Calculations on Hf3Mn4Ge4 (Immm) with r2SCAN meta-GGA yield a net magnetic moment μ of 0.00 μB per atom.